{"formula": "a shorted capacitor of polar (Pca21) Hf0.5Zr0.5O2 (001) between W(110) electrodes", "case": "8 cation planes thick, ordered alloy, bcc W strained to fit the film, abrupt single-domain model, polarization counted from cubic fluorite, with Sr in place of all the outermost cations and 1 O removed for each outermost cation at its top interface, polarized toward the top interface", "xc": "r2SCAN+rVV10", "remark": "not checked against measurements; the film became distorted at an interface", "electron barrier shift ΔΦe at the upper interface (nonstoichiometric minus stoichiometric) [eV]": 0.51}
{"formula": "polar Pca2_1 Hf0.5Zr0.5O2(001) slab between the Ti faces of two TiN(111) electrodes shorted together", "case": "8 cation planes thick, ordered alloy, rock-salt TiN strained to fit the film, abrupt single-domain model, polarization counted from cubic fluorite, with 1/2 H added for each outermost cation at its top interface, polarized away from the top interface", "xc": "r2SCAN+rVV10", "remark": "not checked against measurements; the film became distorted at an interface; the reference film became distorted at an interface", "electron barrier shift ΔΦe at the upper interface (nonstoichiometric minus stoichiometric) [eV]": 0.08}
{"formula": "short-circuited Ru(0001)/Hf0.5Zr0.5O2(111)/Ru(0001) capacitor with a polar Pca2_1 film", "case": "6 cation planes thick, ordered alloy, hcp Ru strained to fit the film, abrupt single-domain model, polarization counted from cubic fluorite, with Zn in place of all the outermost cations and 1 O removed for each outermost cation at its top interface, polarized toward the top interface", "xc": "PBEsol on r2SCAN+rVV10 geometries", "remark": "not checked against measurements", "electron barrier shift ΔΦe at the upper interface (nonstoichiometric minus stoichiometric) [eV]": 0.55}
{"formula": "a shorted capacitor of polar (Pca21) ZrO2 (001) between Ti-ended TiN(111) electrodes", "case": "8 cation planes thick, rock-salt TiN strained to fit the film, abrupt single-domain model, polarization counted from cubic fluorite, with 1/2 H added for each outermost cation at its top interface, polarized away from the top interface", "xc": "TASK on r2SCAN+rVV10 geometries", "remark": "not checked against measurements; a band edge is near the Fermi level in r2SCAN+rVV10, so carriers may spill into the film; electrons in the film probably pin an interface's barrier; a band edge is near the Fermi level in r2SCAN+rVV10, so carriers may spill into the film in the reference capacitor; electrons in the film probably pin an interface's barrier in the reference capacitor", "electron barrier shift ΔΦe at the upper interface (nonstoichiometric minus stoichiometric) [eV]": -0.15}